orthorhombic Sc7As2Te2 [Imm2, no. 44], neutral Te vacancy (8-fold site), 33-atom cell, from the pure elements by DFT (LDA) (remark: doubtful: it includes the strain energy of another functional's geometry) => formation energy 4.28 eV
TiTe4 [P4/mcc], (110) surface, 13.7 Å film by hybrid DFT (HSE06) (remark: doubtful: it includes the strain energy of another functional's geometry) => surface energy 0.07 J/m²